First-principles data

Compound, System, Method, Remark, Harmonic O-H stretch wavenumber [cm-1], O-H bond length [Å], Bader charge of H [e]
H at an interstitial site in amorphous In-Ga oxide (In:Ga = 2:1 at. ratio), "q = +1, O–H configuration, O bonds to In/Ga/In of 2.18/2.24/2.25 Å, second-shortest H–O distance 2.02 Å", r2SCAN, a learned potential made the glass; this method's wavenumbers just missed their lab check, 3476, 0.979, 0.60
interstitial H in amorphous InGaZnO4, "charge +1, as a hydroxyl whose O is bonded to Ga at 1.86 Å, Zn at 2.04 Å, Zn at 2.48 Å, with the next O 1.76 Å from H", r2SCAN, a learned potential made the glass; this method's wavenumbers just missed their lab check, 3307, 0.985, 0.62
interstitial H in amorphous In-Ga-Sn-Zn oxide (In:Ga:Sn:Zn = 2:1:1:2), "charge -1, as a hydroxyl whose O is bonded to Ga at 1.91 Å, Zn at 2.13 Å, with the next O 1.88 Å from H", r2SCAN, a learned potential made the glass; this method's wavenumbers just missed their lab check, 3602, 0.971, 0.61
H at an interstitial site in amorphous In-Zn oxide (In:Zn = 5:1 at. ratio), "charge +1, hydroxyl configuration, O coordinated to Zn at 2.01 Å and In at 2.17 Å, second-nearest O to H at 2.17 Å", r2SCAN, a learned potential made the glass; this method's wavenumbers just missed their lab check, 3707, 0.968, 0.58
interstitial H in amorphous In-Zn oxide (In:Zn = 1:1), "charge -1, as a hydroxyl whose O is bonded to Zn at 1.93 Å, Zn at 1.94 Å, with the next O 1.82 Å from H", r2SCAN, a learned potential made the glass; this method's wavenumbers just missed their lab check, 3385, 0.980, 0.61
H at an interstitial site in amorphous Ga-Zn oxide (Ga:Zn = 1:2 at. ratio), "charge state +1, H forms a hydroxyl on an O with three Zn neighbours (2.01, 2.04, 2.05 Å), nearest other O 2.41 Å from H", r2SCAN, a learned potential made the glass; this method's wavenumbers just missed their lab check, 3703, 0.969, 0.59
H at an interstitial site in amorphous Ga-Zn oxide (Ga:Zn = 1:5 at. ratio), "charge state -1, H forms a hydroxyl on an O with three Zn neighbours (1.97, 2.06, 2.36 Å), nearest other O 1.88 Å from H", r2SCAN, a learned potential made the glass; this method's wavenumbers just missed their lab check, 3344, 0.984, 0.61
H at an interstitial site in amorphous In-Ga oxide (In:Ga = 1:2 at. ratio), "charge state q = +1, hydroxyl with r(O–In) = 2.16, 2.20 Å, r(O–Ga) = 2.26 Å and r(H···O) = 1.8 Å to the next O", r2SCAN, a learned potential made the glass; this method's wavenumbers just missed their lab check, 3256, 0.989, 0.60
hydrogen interstitial (H_i) in a-In-Ga-Zn-O with In:Ga:Zn = 1:4:1, "charge state q = -1, hydroxyl with r(O–In) = 2.11, 2.17 Å and r(H···O) = 2.01 Å to the next O", r2SCAN, a learned potential made the glass; this method's wavenumbers just missed their lab check, 3561, 0.974, 0.60
interstitial H in amorphous In-Ga-Zn oxide (In:Ga:Zn = 2:3:1), "charge -1, as a hydroxyl whose O is bonded to Zn at 1.94 Å, In at 2.05 Å, In at 2.52 Å, with the next O 1.68 Å from H", r2SCAN, a learned potential made the glass; this method's wavenumbers just missed their lab check, 2922, 1.004, 0.63
hydrogen interstitial (H_i) in a-In-Ga-Zn-O with In:Ga:Zn = 1:2:1, "charge +1, hydroxyl configuration, O coordinated to Ga at 1.88 Å and In at 2.21 Å, second-nearest O to H at 1.65 Å", r2SCAN, a learned potential made the glass; this method's wavenumbers just missed their lab check, 3038, 1.000, 0.62
H at an interstitial site in amorphous In-Zn oxide (In:Zn = 1:2 at. ratio), "charge -1, hydroxyl configuration, O coordinated to Zn at 2.03 Å and In at 2.20 Å, second-nearest O to H at 1.76 Å", r2SCAN, a learned potential made the glass; this method's wavenumbers just missed their lab check, 3283, 0.985, 0.59
interstitial H in amorphous In-Ga-Zn oxide (In:Ga:Zn = 10:1:1), "charge +1, as a hydroxyl whose O is bonded to In at 2.25 Å, In at 2.27 Å, In at 2.28 Å, with the next O 1.89 Å from H", r2SCAN, a learned potential made the glass; this method's wavenumbers just missed their lab check, 3392, 0.983, 0.62
H at an interstitial site in amorphous In-Ga oxide (In:Ga = 1:1 at. ratio), "charge +1, hydroxyl configuration, O coordinated to Ga at 1.88 Å and In at 2.12 Å, second-nearest O to H at 1.69 Å", r2SCAN, a learned potential made the glass; this method's wavenumbers just missed their lab check, 3100, 0.994, 0.63
hydrogen interstitial (H_i) in a-In-Ga-Zn-O with In:Ga:Zn = 2:1:1, "charge state q = -1, hydroxyl with r(O–Zn) = 1.94, 2.10 Å, r(O–In) = 2.21 Å and r(H···O) = 1.36 Å to the next O", r2SCAN, a learned potential made the glass; this method's wavenumbers just missed their lab check, 2016, 1.060, 0.62
interstitial H in amorphous In-Ga oxide (In:Ga = 1:5), "charge +1, as a hydroxyl whose O is bonded to Ga at 1.88 Å, In at 2.14 Å, with the next O 2.0 Å from H", r2SCAN, a learned potential made the glass; this method's wavenumbers just missed their lab check, 3599, 0.973, 0.62
hydrogen interstitial (H_i) in a-In-Ga-Zn-O with In:Ga:Zn = 3:1:2, "charge state q = +1, hydroxyl with r(O–Zn) = 1.88, 1.97 Å and r(H···O) = 2.18 Å to the next O", r2SCAN, a learned potential made the glass; this method's wavenumbers just missed their lab check, 3628, 0.972, 0.60
H at an interstitial site in amorphous In-Ga oxide (In:Ga = 3:1 at. ratio), "charge state q = -1, hydroxyl with r(O–In) = 2.15, 2.19 Å and r(H···O) = 2.53 Å to the next O", r2SCAN, a learned potential made the glass; this method's wavenumbers just missed their lab check, 3642, 0.972, 0.58
hydrogen interstitial (H_i) in a-In-Ga-Zn-O with In:Ga:Zn = 2:1:3, "charge state +1, H forms a hydroxyl on an O with three In neighbours (2.16, 2.20, 2.36 Å), nearest other O 2.0 Å from H", r2SCAN, a learned potential made the glass; this method's wavenumbers just missed their lab check, 3551, 0.975, 0.59
hydrogen interstitial (H_i) in amorphous Ga₂O₃, "charge state q = +1, hydroxyl with r(O–Ga) = 1.89, 1.98 Å and r(H···O) = 1.74 Å to the next O", r2SCAN, a learned potential made the glass; this method's wavenumbers just missed their lab check, 3234, 0.988, 0.63
hydrogen interstitial (H_i) in a-In-Ga-Zn-O with In:Ga:Zn = 5:1:6, "charge state q = +1, hydroxyl with r(O–Zn) = 1.96, 1.99 Å, r(O–In) = 2.18 Å and r(H···O) = 1.58 Å to the next O", r2SCAN, a learned potential made the glass; this method's wavenumbers just missed their lab check, 2868, 1.008, 0.63
H at an interstitial site in amorphous Sn-Zn oxide (Sn:Zn = 1:1 at. ratio), "charge +1, hydroxyl configuration, O coordinated to Zn at 2.03 Å and Sn at 2.12 Å, second-nearest O to H at 2.31 Å", r2SCAN, a learned potential made the glass; this method's wavenumbers just missed their lab check, 3691, 0.969, 0.57
H at an interstitial site in amorphous Ga-Zn oxide (Ga:Zn = 5:1 at. ratio), "charge state q = +1, hydroxyl with r(O–Ga) = 1.92, 1.95 Å and r(H···O) = 1.8 Å to the next O", r2SCAN, a learned potential made the glass; this method's wavenumbers just missed their lab check, 3245, 0.989, 0.61
hydrogen interstitial (H_i) in a-In-Ga-Zn-O with In:Ga:Zn = 1:3:6, "charge -1, hydroxyl configuration, O coordinated to Zn at 1.98 Å and Ga at 2.02 Å, second-nearest O to H at 2.43 Å", r2SCAN, a learned potential made the glass; this method's wavenumbers just missed their lab check, 3721, 0.964, 0.54